Relaxed structures from a DFT study of the reaction SiH2I2* → SiH2I* + I* on Si-terminated IrSi(011) (axes b < a < c) precovered with 19.1 Ir per nm²

They can include metastable forms and reference structures, such as a clean host or a free molecule. Learned potentials proposed many of the starting structures, and made any amorphous part.

A slab (Ir78Si48), relaxed in rev-vdW-DF2 with the first 48 atoms held:
126
Lattice="13.176 0 0 -5.5698 11.9409 0 0 0 27.5" pbc="T T F"
Si 6.923 2.416 6
Si -0.296 2.818 6
Si 2.237 5.401 6
Si 8.194 5.803 6
Si -2.449 8.386 6
Si 3.507 8.788 6
Si 6.04 11.371 6
Si -1.179 11.774 6
Ir 0.398 0.6 6.788
Ir 4.62 2.107 6.788
Ir 8.888 3.585 6.788
Ir -0.066 5.092 6.788
Ir 4.201 6.571 6.788
Ir 8.423 8.078 6.788
Ir -0.485 9.556 6.788
Ir 3.737 11.063 6.788
Ir 6.696 0.194 7.05
Ir 10.963 1.672 7.05
Ir 2.009 3.179 7.05
Ir 6.277 4.657 7.05
Ir -2.677 6.164 7.05
Ir 1.59 7.643 7.05
Ir 5.812 9.15 7.05
Ir -3.096 10.628 7.05
Si 2.703 0.961 7.837
Si 8.66 1.364 7.837
Si 11.193 3.947 7.837
Si 3.973 4.349 7.837
Si 6.506 6.932 7.837
Si -0.713 7.334 7.837
Si 1.82 9.917 7.837
Si 7.777 10.319 7.837
Si 12.434 0.724 8.916
Si 5.215 1.126 8.916
Si 7.747 3.709 8.916
Si 0.528 4.111 8.916
Si 3.061 6.694 8.916
Si 9.018 7.096 8.916
Si -1.625 9.68 8.916
Si 4.331 10.082 8.916
Ir 10.131 0.415 9.704
Ir 1.222 1.894 9.704
Ir 5.444 3.401 9.704
Ir 9.712 4.879 9.704
Ir 0.758 6.386 9.704
Ir 5.025 7.864 9.704
Ir -3.929 9.371 9.704
Ir 0.339 10.849 9.704
Ir 7.529 1.526 9.902
Ir -1.844 7.497 9.903
Ir -1.369 2.995 10.014
Ir 2.866 4.509 10.031
Ir 7.112 5.962 9.98
Ir 2.434 8.966 10.014
Ir 6.669 10.479 10.03
Ir -2.261 11.932 9.98
Si -1.216 5.317 10.697
Si 2.587 11.288 10.697
Si 3.515 2.275 10.797
Si 9.476 2.661 10.775
Si 4.884 5.614 10.8
Si 7.319 8.246 10.796
Si 0.103 8.632 10.774
Si -4.489 11.585 10.8
Si 0.116 1.987 11.81
Si 6.063 2.568 11.848
Si 8.564 5.017 11.779
Si 1.326 5.339 11.808
Si 3.919 7.957 11.81
Si -3.31 8.538 11.848
Si -0.808 10.988 11.779
Si 5.13 11.309 11.808
Ir 6.759 0.344 12.506
Ir 10.891 1.634 12.517
Ir -2.614 6.313 12.505
Ir 1.518 7.604 12.517
Ir 2.065 3.212 12.692
Ir -0.64 4.16 12.68
Ir 5.868 9.183 12.691
Ir 3.164 10.13 12.68
Ir 8.281 2.791 12.836
Ir 6.314 4.829 12.777
Ir 3.584 5.752 12.787
Ir -1.093 8.761 12.835
Ir -3.06 10.8 12.775
Ir 7.388 11.723 12.787
Ir 4.221 1.364 12.886
Ir 8.024 7.334 12.885
Si 8.914 0.519 13.598
Si -0.46 6.49 13.598
Si 4.34 3.601 13.767
Si 8.144 9.571 13.767
Si 2.014 0.966 13.875
Si 10.556 3.599 13.907
Si 5.817 6.937 13.873
Si 1.184 9.569 13.907
Ir 8.773 5.043 14.232
Ir -0.6 11.012 14.231
Ir -0.098 2.06 14.383
Ir 3.704 8.03 14.383
Ir 10.983 0.446 14.981
Ir 6.183 1.615 15.013
Ir 1.61 6.416 14.981
Ir -3.191 7.584 15.014
Ir 1.946 3.814 15.342
Ir -0.42 4.657 15.269
Ir 5.749 9.784 15.342
Ir 3.384 10.628 15.269
Ir 6.369 4.253 15.477
Ir 3.985 5.454 15.478
Ir -3.005 10.223 15.476
Ir 7.788 11.424 15.479
Ir 8.609 1.335 15.806
Ir -0.763 7.305 15.808
Ir 10.893 2.813 16.007
Ir 4.237 2.913 16.026
Ir 1.521 8.784 16.007
Ir 8.04 8.883 16.026
Ir 1.933 1.362 16.124
Ir 5.737 7.331 16.123
Ir 4.198 0.306 16.246
Ir 8.002 6.276 16.249
Ir 10.543 5.429 16.287
Ir 1.17 11.4 16.285
Ir 8.59 3.796 16.608
Ir -0.783 9.767 16.605
